DFT results

According to HISS, an antimony substitutional on tantalum (SbTa) (site 4 of 4) in a sheet of Ta$_{4}$WSe$_{10}$ (1 in 8) has an electronic density of states near the Fermi level (within about 0.4 eV) of 0.240 states/eV per atom.

At the HSE level, Ti$_{2}$RuAl$_{3}$ (space group P6$_{3}$/mmc, no. 194) shows an electronic density of states near the Fermi level (within about 0.4 eV) of 0.586 states/eV per atom.

At the MS-B86bl level, Cr5B2Ge (space group I4/mcm) shows an electronic density of states near the Fermi level (within about 0.4 eV) of 0.955 states/eV per atom.

At the TASK level, a neutral Al-on-Zr antisite in Zr2Al2Si2C5 (space group R-3m) (33-atom cell) shows an electronic density of states near the Fermi level (within about 0.4 eV) of 0.088 states/eV per atom.

According to EV93, La3Au3Al5Ga (space group Cm) has an electronic density of states near the Fermi level (within about 0.4 eV) of 0.523 states/eV per atom.

According to HSE, a silicon substitutional on germanium (SiGe) in Ca$_{3}$IrIn$_{3}$Ge$_{2}$ (space group P31m, no. 157) (1 in 6) has an electronic density of states near the Fermi level (within about 0.4 eV) of 0.430 states/eV per atom.

According to HSE12s, a gold substitutional on zinc (AuZn) (next to 4 Ag and 8 Zn) in Ag$_{4}$Zn$_{5}$ (space group I4/mmm, no. 139) (1 in 15) (remark: doubtful) has an electronic density of states near the Fermi level (within about 0.4 eV) of 0.226 states/eV per atom.

At the GGA-PBEsol level, Fe$_{3}$Co$_{2}$Pt$_{3}$Ni$_{4}$ (space group Pm, no. 6) shows an electronic density of states near the Fermi level (within about 0.4 eV) of 0.857 states/eV per atom, a near-E$_{F}$ spin polarization of -43.89 % and a largest on-site spin moment of 2.916 μ_B.